Crystal, Symmetry, System, Method, Computed energy gap [eV]
AlBP2 (100) surface, "Pmn2_1, #31", t_film = 12.1 Å, HSE06, 2.00
Hg2ZnO3, Cmc21, "(100) surface, 15.8 Å film", HSE06, 0.91